Calculated properties

## Ca5VO6 [C2/m], T = 600 K
r2SCAN+U results
median free path of the heat carriers: 31 nm
median speed of heat-carrying phonons: 4.4 km s⁻¹
median relaxation time of heat-carrying phonons: 6.3 ps

## CoMnV4O12 [P1], T = 300 K
r2SCAN+U results
median free path of the heat carriers: 5.1 nm
median speed of heat-carrying phonons: 2.5 km s⁻¹
median relaxation time of heat-carrying phonons: 2.3 ps

## indium beta-alumina (InAl11O17), T = 600 K
r²SCAN results
median free path of the heat carriers: 6.7 nm
median speed of heat-carrying phonons: 4.6 km s⁻¹
median relaxation time of heat-carrying phonons: 1.4 ps

## Na2AgSb [Cmcm], at 300 K
r2SCAN+rVV10 results
median free path of the heat carriers: 20 nm
median speed of heat-carrying phonons: 1.8 km s⁻¹
median relaxation time of heat-carrying phonons: 10 ps

## SrSc2O4 [Fd-3m], T = 600 K
r²SCAN results
median free path of the heat carriers: 15 nm
median speed of heat-carrying phonons: 3.4 km s⁻¹
median relaxation time of heat-carrying phonons: 3.5 ps

## LaAl(BO3)2 [R-3], at 600 K
r²SCAN results
median free path of the heat carriers: 3.4 nm
median speed of heat-carrying phonons: 3.2 km s⁻¹
median relaxation time of heat-carrying phonons: 1.5 ps

## Sr3GeO5 [P4/ncc], T = 300 K
r²SCAN results
median free path of the heat carriers: 9.5 nm
median speed of heat-carrying phonons: 2.2 km s⁻¹
median relaxation time of heat-carrying phonons: 4.4 ps

## KZnAs [P63/mmc], T = 300 K
r2SCAN+rVV10 results
median free path of the heat carriers: 27 nm
median speed of heat-carrying phonons: 2.6 km s⁻¹
median relaxation time of heat-carrying phonons: 9.5 ps

## Ba3Cu3Sc4O12 [I4/mcm], T = 300 K
r²SCAN results
median free path of the heat carriers: 23 nm
median speed of heat-carrying phonons: 2.6 km s⁻¹
median relaxation time of heat-carrying phonons: 9.7 ps

## TbAgTe2 [P-421m], T = 300 K
r2SCAN+rVV10 results
median free path of the heat carriers: 29 nm
median speed of heat-carrying phonons: 1.5 km s⁻¹
median relaxation time of heat-carrying phonons: 16 ps

## RbLu(SO4)2 [P2/c], at 300 K
r²SCAN results
median free path of the heat carriers: 11 nm
median speed of heat-carrying phonons: 2.1 km s⁻¹
median relaxation time of heat-carrying phonons: 5.1 ps

## Fe(SeO3)F [P21/c], T = 600 K
r2SCAN+U results
median free path of the heat carriers: 20 nm
median speed of heat-carrying phonons: 2.6 km s⁻¹
median relaxation time of heat-carrying phonons: 5.7 ps

## K2SrCeSe4 [P2/m], T = 600 K
r2SCAN+rVV10 results
median free path of the heat carriers: 9.6 nm
median speed of heat-carrying phonons: 1.8 km s⁻¹
median relaxation time of heat-carrying phonons: 5.2 ps

## Zr2MoO6 [P-1], T = 300 K
r2SCAN+U results
median free path of the heat carriers: 52 nm
median speed of heat-carrying phonons: 4.2 km s⁻¹
median relaxation time of heat-carrying phonons: 11 ps

## BiCoIrO6 [P42nm], T = 600 K
r2SCAN+U results
median free path of the heat carriers: 27 nm
median speed of heat-carrying phonons: 2.8 km s⁻¹
median relaxation time of heat-carrying phonons: 8.7 ps

## SmTaO4 [P2/c], T = 300 K
r²SCAN results
median free path of the heat carriers: 36 nm
median speed of heat-carrying phonons: 2.8 km s⁻¹
median relaxation time of heat-carrying phonons: 12 ps